Computed values

TiPdZnIn [F-43m] / AM05 / computed VBM–CBM gap 0.0 eV